an YWC2(001) slab in #62 was studied in r2SCAN meta-GGA, where its E_vac − EF equals 4.40 eV.
Within r2SCAN+U, trirutile LiFe2F6 in #102 is found to have a theoretical density of 3.82 g/cc and an energy above the lowest-energy combination of other phases of -12 meV/atom.
Within GW (G0W0 from r2SCAN), BeHF in P21/c (start: r²SCAN) is found to have a calculated VBM–CBM gap of 9.57 eV.
Within r2SCAN meta-GGA, monazite-type CaSeO4 in #14 is found to have an average volume per atom of 13.1 Å^3/atom.
Within r2SCAN+rVV10, AcTeI in #129 is found to have a theoretical density of 7.24 g/cc, an energy above the lowest-energy combination of other phases of 106 meV/atom and a cohesive energy of the solid of 4.38 eV per atom.
Within r2SCAN meta-GGA, hieratite (K2SiF6) is found to have a magnetic moment of 0.00 μB/atom.
Bi4Co3MnO12 in P1 was studied in r2SCAN meta-GGA, where its enthalpy of formation equals -1.34 eV per atom.
Within r2SCAN+rVV10, TlAl2AsO6 in #63 is found to have a magnetic moment of 0.00 μB/atom.
Within r2SCAN meta-GGA, Ba2MnReO6 in #166 is found to have an enthalpy of formation of -2.48 eV per atom.
Rb2Bi2(SeO3)3F2 in #8 was studied in r2SCAN meta-GGA, where its enthalpy of formation equals -1.51 eV per atom.
SiO2 in #122 was studied in r2SCAN0, where its calculated VBM–CBM gap equals 8.84 eV. In the lab, SiO2 (amorphous) shows a band gap of 9.1 eV.
Within HSE06 hybrid DFT, IrSe2Br in #29 is found to have a calculated VBM–CBM gap of 1.92 eV.